Within HSE06, KBBF (KBe2(BO3)F2) (space group R32, #155) is found to have a magnetization M of 0.0 μB per atom. Within r2SCAN, MnCr3S5Br (space group Cm, #8) is found to have a magnetization M of 0.8 μB per atom. Within r2SCAN, tantalum cobalt nickel silicide (Ta2Co2NiSi) (space group Cmcm, #63) is found to have a magnetization M of 0.1 μB per atom. yttrium platinum silicide (Y2Pt3Si) (space group Pmmn, #59) was studied in r2SCAN, where its magnetization M equals 0.0 μB per atom. Within r2SCAN+U, mercury gallium chromium chloride (HgGa2CrCl8) (space group P-4, #81) is found to have a magnetization M of 0.0 μB per atom. Within r2SCAN+rVV10, EuInBS4 (space group P-42c, #112) (remark: the magnetic order is undecided) is found to have a magnetization M of 0.0 μB per atom. LaPtSb (space group F-43m) was studied in PBE, where its magnetization M equals 0.0 μB per atom. Within r2SCAN, potassium beryllium telluride (K2BeTe2) (space group Ibam, #72) is found to have a magnetization M of 0.0 μB per atom.